Task: estimate the transition-state theory on r2SCAN+rVV10 result for the reaction BuNH2 → C4H10N* + H* (by N-H scission, opening one of the surface's Si-N bonds; BuNH2 = butylamine) on amorphous Si3N4 with 4.3 NH2 and 4.3 NH per nm² (1.16 nm² cell, gas at 10 Pa) (remark: this method missed its lab check on sticking probabilities; its edge-sharing tetrahedra may be unusually reactive; one patch of a glass that a learned potential made; the product can fall back, so it assumes a further step that takes 1 s; the slab has a lower form; with estimated vibrations).
Answer: log10 of net reaction events per site per second at 150 °C, disregarding competing reactions -10.5, log10 of net reaction events per site per second at 250 °C, disregarding competing reactions -9.3, log10 of net reaction events per site per second at 350 °C, disregarding competing reactions -10.0 and log10 of net reaction events per site per second at 450 °C, disregarding competing reactions -10.6

Q: What does transition-state theory on rev-vdW-DF2//r2SCAN+rVV10 give for the reaction [C6H17N2Si]* + Hf(NEtMe)4 → NEtMe* + [C6H17N2Si]Hf(NEtMe)3* (Hf(NEtMe)4 = tetrakis(ethylmethylamido)hafnium) at a full inhibitor layer of bis(dimethylamino)dimethylsilane (bound by SiMe2(NMe2)2 → SiC6H17N2* + ½ H2; 1.9 per nm²) on clean ruthenium (0001) surface (1.57 nm² surface unit cell, gas-phase pressure of 10 Pa) (remark: not checked against measurements; from a constrained structure, not a true saddle; the final products' energy is unknown; with estimated vibrations)?
A: The log10 of net reaction events per site per second at 150 °C, disregarding competing reactions is -38.1, the log10 of net reaction events per site per second at 250 °C, disregarding competing reactions is -32.2 and the log10 of net reaction events per site per second at 350 °C, disregarding competing reactions is -28.1.